{"compound": "MgSnHg2S4", "space_group": "I-42m", "method": "PET-OMAD-S (machine-learned potential)", "remark": "without LO-TO splitting", "highest-frequency Γ mode without LO–TO splitting [cm^-1]": 325}
{"compound": "ZnPbP2", "space_group": "I-42d", "system": "+3% biaxial strain in the (001) plane, other dimensions held", "method": "r²SCAN", "remark": "without LO-TO splitting", "highest-frequency Γ mode without LO–TO splitting [cm^-1]": 304}
{"compound": "LiLu2RuO6", "space_group": "P2_1/c", "system": "ε = -2.4% along [010], all other strain components zero", "method": "PET-OMat-S (machine-learned potential)", "remark": "without LO-TO splitting", "highest-frequency Γ mode without LO–TO splitting [cm^-1]": 678}
{"compound": "Ti2In2N", "space_group": "R-3m", "method": "PBEsol", "remark": "without LO-TO splitting", "highest-frequency Γ mode without LO–TO splitting [cm^-1]": 591}
{"compound": "ordered Hg0.8Cd0.2Se0.4Te0.6", "space_group": "Imm2", "system": "+0.5% (010) biaxial strain", "method": "PBEsol", "remark": "without LO-TO splitting", "highest-frequency Γ mode without LO–TO splitting [cm^-1]": 169}
{"compound": "Ga2AlAs3", "space_group": "P31m", "method": "PET-OMat-S (machine-learned potential)", "remark": "without LO-TO splitting", "highest-frequency Γ mode without LO–TO splitting [cm^-1]": 343}
{"compound": "SiSSe", "space_group": "Ima2", "system": "pressure: 8 GPa", "method": "rVV10", "remark": "without LO-TO splitting", "highest-frequency Γ mode without LO–TO splitting [cm^-1]": 578}
{"compound": "Sr3Bi2O8", "space_group": "R-3m", "system": "same cell size and shape as Sr3V2O8", "method": "r²SCAN", "remark": "without LO-TO splitting", "highest-frequency Γ mode without LO–TO splitting [cm^-1]": 838}
{"compound": "Na4AgCl5", "space_group": "R-3m", "method": "SevenNet-l3i5 (machine-learned potential)", "remark": "without LO-TO splitting", "highest-frequency Γ mode without LO–TO splitting [cm^-1]": 215}
{"compound": "ordered Al0.5In0.25Ga0.25As0.25Sb0.75", "space_group": "Amm2", "method": "PBEsol", "remark": "without LO-TO splitting", "highest-frequency Γ mode without LO–TO splitting [cm^-1]": 320}
{"compound": "SrPb2Bi", "space_group": "P4/mmm", "system": "-0.8% (110) biaxial strain", "method": "vdW-DF-C09", "remark": "doubtful: the differences between the cells may be largely numerical noise or rounding; without LO-TO splitting", "highest-frequency Γ mode without LO–TO splitting [cm^-1]": 135}
{"compound": "Mg3SSeTe", "space_group": "Imm2", "method": "PBEsol", "remark": "without LO-TO splitting", "highest-frequency Γ mode without LO–TO splitting [cm^-1]": 327}
{"compound": "WPd3Cu2", "space_group": "P4/mmm", "method": "PET-OMAD-S (machine-learned potential)", "remark": "without LO-TO splitting", "highest-frequency Γ mode without LO–TO splitting [cm^-1]": 234}
{"compound": "ordered Na0.5Li0.5BeBi", "space_group": "P-3m1", "method": "AM05", "remark": "without LO-TO splitting", "highest-frequency Γ mode without LO–TO splitting [cm^-1]": 437}
{"compound": "Z-phase TaCrN", "space_group": "P4/nmm", "method": "PBEsol", "remark": "without LO-TO splitting", "highest-frequency Γ mode without LO–TO splitting [cm^-1]": 592}
{"compound": "CaLaCu", "space_group": "Cmcm", "method": "HSE06", "remark": "without LO-TO splitting", "highest-frequency Γ mode without LO–TO splitting [cm^-1]": 156}
{"compound": "Pb4SnSe3Te2", "space_group": "R3m", "method": "GFN1-xTB (tight binding)", "remark": "without LO-TO splitting", "highest-frequency Γ mode without LO–TO splitting [cm^-1]": 194}
{"compound": "ScAlSi2O7", "space_group": "C2", "method": "PBEsol", "remark": "without LO-TO splitting", "highest-frequency Γ mode without LO–TO splitting [cm^-1]": 1080}
{"compound": "Li2SiSSe2", "space_group": "Cmc21", "system": "on the lattice of Li2GeSSe2", "method": "r²SCAN", "remark": "without LO-TO splitting", "highest-frequency Γ mode without LO–TO splitting [cm^-1]": 475}
{"compound": "ordered InSe0.75S0.25", "space_group": "R3m", "system": "+1% (0001) biaxial strain", "method": "HSE06+D3(BJ)", "remark": "without LO-TO splitting", "highest-frequency Γ mode without LO–TO splitting [cm^-1]": 270}
{"compound": "TaNi", "space_group": "P4/nmm", "method": "PET-OMat-S (machine-learned potential)", "remark": "without LO-TO splitting", "highest-frequency Γ mode without LO–TO splitting [cm^-1]": 233}
{"compound": "PrMn2GeSi", "space_group": "I4mm", "method": "SevenNet-0 (machine-learned potential)", "remark": "without LO-TO splitting", "highest-frequency Γ mode without LO–TO splitting [cm^-1]": 333}
{"compound": "ordered MnFeHf0.5Zr0.5Si2", "space_group": "C222", "system": "sheared by +1.8% between the [010] and [001] axes", "method": "r²SCAN", "remark": "without LO-TO splitting", "highest-frequency Γ mode without LO–TO splitting [cm^-1]": 514}
{"compound": "SrHfPd2", "space_group": "P4/mmm", "method": "r²SCAN", "remark": "without LO-TO splitting", "highest-frequency Γ mode without LO–TO splitting [cm^-1]": 161}